First-principles data

When a two-dimensional crystal of SnGeSeS is calculated with rev-vdW-DF2, the enthalpy of mixing from the two-dimensional end members SnGeSe₂ and SnGeS₂ of the same structure type is 21.12 meV/atom. When a sheet of Sn2Ge2SeS3 is calculated with r²SCAN+rVV10 (remark: doubtful: it includes the strain energy of another functional's geometry), the enthalpy of mixing from the two-dimensional end members SnGeSe₂ and SnGeS₂ of the same structure type is 11.58 meV/atom. When a sheet of Sn2Ge2Se3S is calculated with rev-vdW-DF2, the enthalpy of mixing from the two-dimensional end members SnGeSe₂ and SnGeS₂ of the same structure type is -3.706 meV/atom.